* Rb2Na2Mg3ZnAs4 (Fmm2, orthorhombic): BLYP alloy formation enthalpy from the P4mm parent compounds RbNaMg2As2 and RbNaZn2As2 -5.735 meV per atom